Computed values

compound  case  theory  ⁶⁹Ga nuclear quadrupole coupling eQV_zz/h [MHz]  quadrupolar asymmetry parameter η_Q  local spin population from Voronoi analysis [electrons]  spin-up minus spin-down s occupation in the atom's PAW sphere [electrons]  spin-up minus spin-down p occupation in the atom's PAW sphere [electrons]  d-orbital spin population in the atom's PAW sphere [electrons]
gallium(III) nitride  Cr_Ga center, charge -1, spin 2, about C3v symmetry, nucleus: Ga with 4 N at 1.92 to 1.97 Å, 3.17 Å from the atom with the most spin, mean of 3 alike  HSE06  -10.6  0.50  0.010  0.004  0.005  0.001